{"formula": "Pd4SrSi2(001)", "sg": "#136", "case": "7.5 Å film", "xc": "r2SCAN meta-GGA", "DOS near E_F (about ±0.2 eV) [states/eV per atom]": 0.414}
{"formula": "RhTiAs(10-10)", "sg": "#189", "case": "11.1 Å film", "xc": "HSE06 hybrid DFT", "calculated band gap [eV]": 0.00}
{"formula": "Au6Ag15Zn10Ni2", "sg": "P1", "case": "far pair", "xc": "HSE06 hybrid DFT", "DOS near E_F (about ±0.4 eV) [states/eV per atom]": 0.261}
{"formula": "Al3Ru8Ti5", "sg": "#10", "case": "V_Ru[0] (next to 6 Ru and 8 Ti), 32-atom cell, from the pure elements", "xc": "rev-vdW-DF2", "remark": "doubtful: it includes the strain energy of another functional's geometry", "E_form [eV]": 2.90}
{"formula": "ScY2As2", "sg": "#127", "case": "P_As, 1 in 12", "xc": "SevenNet-0 (machine-learned potential)", "ΔE_sub [eV]": -0.22}
{"formula": "ZnLaAsN(11-20)", "sg": "#186", "case": "4.0 Å film", "xc": "HSE06 hybrid DFT", "calculated band gap [eV]": 0.00}
{"formula": "NiAs-type barium oxide", "case": "Rb_Ba, 1 in 18", "xc": "SCAN+rVV10", "remark": "doubtful: it includes the strain energy of another functional's geometry", "ΔE_sub [eV]": 3.90}
{"formula": "AlScN2(101)", "sg": "#129", "case": "11.5 Å film", "xc": "DFT (PBEsol)", "calculated band gap [eV]": 0.23}